First-principles data

Task: estimate the r2SCAN+rVV10//rev-vdW-DF2 result for the reaction NH* + O* → OH* + N* on Al-terminated D023-ZrAl3(110) (remark: not checked against measurements).
Answer: ΔEr (each adsorbed species calculated separately) 0.69 eV

Task: estimate the transition-state theory on RPBE with r2SCAN+rVV10's prefactor result for a niobium adatom on platinum (100) (remark: the same calculation in r2SCAN+rVV10 missed its lab check on barriers; the adatom is metastable, as it's lower once it enters or rearranges the surface).
Answer: hopping rate per path in the easiest direction at 25 °C 8.4e-18 s⁻¹, hopping rate per path in the easiest direction at 100 °C 7.5e-12 s⁻¹, hopping rate per path in the easiest direction at 250 °C 4.5e-05 s⁻¹ and hopping rate per path in the easiest direction at 400 °C 0.26 s⁻¹

Q: What does GGA-PBEsol give for Pca2₁ HfO2 with Al on 6.25% and Nb on 6.25% of the cation sites (+2% biaxial strain relative to the polar phase's (001) plane, lowest-energy orientation for this phase, one Hf28Al2Nb2O64 SQS cell) (remark: not checked against measurements)?
A: The theoretical band gap (counting any defect levels) is 3.23 eV.

Task: estimate the r²SCAN result for the hydrogen interstitial adjacent to aluminum on the lanthanum site (H_i–Al_La) in A-lanthanum(III) oxide (charge +1, C1 but nearly Cs symmetry, local vibrational mode: the 2nd highest of 7, a bend or wag of H across its bond to O).
Answer: mode frequency (harmonic) 804 cm^-1, harmonic LVM frequency ω after D-for-H substitution at the defect 584 cm^-1 and harmonic LVM frequency with one ¹⁶O located 0.97 Å from the defect H replaced by ¹⁸O 803 cm^-1

Q: What does r2SCAN on r2SCAN+rVV10 geometries give for a C atom (in CO; bonded to O, and to 3 Ti of the surface) of reacted Mo(CO)6 (split into C4MoO4 (on Ti), C (on Ti), O (on Ti) and CO (on Ti)) on bare Ti(0001) (coverage 0.84 per nm²) (remark: other products may be lower)?
A: The ground-state Bader charge of C is -0.66 e, the C Bader charge (core-hole state, incl. hole charge) is -0.91 e and the Bader electrons gained by the adsorbate upon core-hole creation (overestimates the charge transfer) is 0.94.

Q: What does r2SCAN+rVV10 + spin-orbit coupling give for chlorine-for-selenium substitution paired with a neighbouring selenium vacancy within the same selenium sublayer of free-standing 1L 2H-MoSe2 (remark: such values missed their lab check)?
A: The trap level Et − Ev (1+/0) is 0.40 eV, the trap depth Ec − Et (1+/0) is 1.07 eV, the ε(+1/0) vs. vacuum is -5.08 eV, the trap level Et − Ev (0/1−) is 1.38 eV, the trap depth Ec − Et (0/1−) is 0.08 eV and the ε(0/-1) vs. vacuum is -4.10 eV.

Q: What does binary-encounter-Bethe (BEB) theory on G0W0 levels//ωB97X-D3(BJ) give for gaseous HSO2 (name: hydridodioxosulfur) (remark: not checked against measurements)?
A: The total electron impact ionisation cross-section at 100 eV is 6.24 Å², the total electron impact ionisation cross-section at 200 eV is 5.28 Å², the total electron impact ionisation cross-section at 500 eV is 3.26 Å² and the total electron impact ionisation cross-section at 1000 eV is 2.01 Å².

Q: What does r²SCAN give for a Si dangling bond (backed by two O and one Si) with added O near the interface of SiO2 on Si0.75Ge0.25(110) strained to Si (1.4 Å into the amorphous SiO2 from interface 1) (remark: one site in one model; shallow levels aren't counted; a lower structure may be missing; the passivant also bonds to other atoms)?
A: The stable charge from the valence band maximum to the conduction band minimum of Si0.75Ge0.25 is -1 e.

Q: What does DD-PBE0 on HSE06 geometries give for zinc on the gallium site adjacent to cadmium on the gallium site (Zn_Ga–Cd_Ga) in gallium(III) phosphide (Q = -1, S = 1/2, point group ~Cs)?
A: The net unpaired spin on all cadmium atoms combined is 0.04 electrons, the net unpaired spin on all gallium atoms combined is 0.07 electrons, the net unpaired spin on all phosphorus atoms combined is 0.86 electrons and the net unpaired spin on all zinc atoms combined is 0.03 electrons.

Q: What does r2SCAN+rVV10 give for lithium and scandium co-doped ZnO, rocksalt phase, at 16.7% and 16.7% of the cation sites, respectively (cell and ions relaxed to zero stress, single Zn32Li8Sc8O48 SQS cell)?
A: The effective number of nearest neighbors of Zn is 5.9, the mean interatomic distance from Zn to its bonded neighbors is 2.125 Å, the effective number of nearest neighbors of Sc is 5.9, the mean interatomic distance from Sc to its bonded neighbors is 2.102 Å, the effective number of nearest neighbors of Li is 5.8 and the mean interatomic distance from Li to its bonded neighbors is 2.161 Å.

Q: What does DD-PBE0 on HSE06 geometries give for F on O's site next to Ti on Hf's site in monoclinic HfO2 [P21/c] (charge 0, spin 1/2, on the O site with 3 Hf at a mean 2.08 Å, about C1 symmetry, nucleus: Hf with 7 O at 2.04 to 2.25 Å, 3.32 Å from the atom with the most spin) (remark: hardly checked against measurements for such a metal; the isotropic part lacks core polarization)?
A: The Hf-177 isotropic HFCC is 6.08 MHz and the dipolar ¹⁷⁷Hf hyperfine coupling constant T (A∥ = a_iso + 2T) is 0.26 MHz.

Q: What does PBEsol on r2SCAN geometries give for antimony on the tungsten site (Sb_W) in tungsten semicarbide [P-31m] (remark: not checked against measurements)?
A: The Sb impurity formation energy, referenced to bulk Sb and bulk W is 4.33 eV.

Q: What does HSE give for iron on the yttrium site (Fe_Y) in C-type yttrium(III) oxide (charge -2, spin 3/2, on the Y site with 6 O at a mean 2.28 Å, about C1 symmetry, nucleus: O with 3 Y at 2.17 to 2.23 Å, 2.84 Å from the atom with the most spin)?
A: The PAW-sphere p spin population of the atom is 0.013 electrons.

Q: What does r2SCAN on HSE06 geometries give for Al on Si's site next to Al on Si's site in 3C-SiC [F-43m] (3C polytype, charge -1, spin 1/2, about C2v symmetry, nucleus: C with 3 Si at 1.85 to 1.87 Å and 1 Al at 2.01 Å, 3.13 Å from the atom with the most spin, mean of 2 alike)?
A: The N↑ − N↓ in the atom's Voronoi cell is 0.114 electrons.

Q: What does PBEsol on rescaled r2SCAN geometries give for the nitrogen interstitial (N_i) in iridium dioxide [P42/mnm] (N on the O site with the host atom pushed off it, p(N2) = 1 bar, assuming no compound formation) (remark: not checked against measurements)?
A: The base-10 logarithm of the solid solubility of nitrogen at 100 °C in atoms per matrix atom is -54.4, the base-10 logarithm of the solid solubility of nitrogen at 400 °C in atoms per matrix atom is -32.2 and the base-10 logarithm of the solid solubility of nitrogen at 800 °C in atoms per matrix atom is -21.9.

Q: What does PBEsol on rescaled r2SCAN geometries give for an isolated 1.82 nm thick (111) slab of OsAl [Pm-3m] (21-atomic-layer slab, Al termination on both surfaces, 300 K, current ∥ [1-21]) (remark: not checked against measurements)?
A: The ballistic conductance normalised to width is 19.0 G₀/nm, the ballistic conductance per unit area is 0.810 ×10¹⁵ S/m², the specific ballistic conductance (G/A) divided by its bulk value is 0.587 and the conductivity normalised by its bulk value at the same constant τ is 0.318.